Simulation summary

| crystal | symmetry | theory | result |
|---|---|---|---|
| CdZnB₂As₄ | I4̄2m, No. 121 | r²SCAN+rVV10 | volumetric mass density 5.78 g/cc; energy above the lowest-energy combination of other phases 204 meV atom⁻¹; cohesive energy of the solid 3.46 eV atom⁻¹; density of states at the Fermi energy 0.17 per eV per atom |
| LuSc3O6 | R3 | r²SCAN | volumetric mass density 5.56 g/cc; energy above the lowest-energy combination of other phases 43 meV atom⁻¹; cohesive energy of the solid 7.16 eV atom⁻¹ |
| CaAg₂VO₄ | P1, No. 1 | r²SCAN+U | volumetric mass density 5.30 g/cc; energy above the lowest-energy combination of other phases 31 meV atom⁻¹; density of states at the Fermi energy 0.04 per eV per atom |
| Co₄Sn | I4/m, No. 87 | r²SCAN | volumetric mass density 9.22 g/cc; energy above the lowest-energy combination of other phases 163 meV atom⁻¹; cohesive energy of the solid 4.27 eV atom⁻¹; density of states at the Fermi energy 0.57 per eV per atom |